First-principles data

We ran DFT-LDA on ZrAuPdAl [F-43m, No. 216] and found that its average DOS within approximately ±0.2 eV of the Fermi level is 0.443 states/eV per atom and its average Fermi velocity is 5.716 10⁵ m/s.

We ran HSE06 hybrid DFT on B4AlSb3As2 [Imm2] (+2.25% uniaxial strain along [001]) and found that its average DOS within approximately ±0.2 eV of the Fermi level is 0.028 states/eV per atom, its ΔE vs. the undeformed cell is 4.022 meV/atom and its σ_uniaxial (tensile > 0) is 3.349 GPa.

We ran DFT-LDA on MoIr [P4/mmm, No. 123] and found that its average DOS within approximately ±0.2 eV of the Fermi level is 0.506 states/eV per atom and its average Fermi velocity is 7.607 10⁵ m/s.

When Ir₂Rh₃Al₅ [P4/mmm, No. 123] is calculated with vdW-DF3-opt2, the average DOS within approximately ±0.2 eV of the Fermi level is 0.265 states/eV per atom.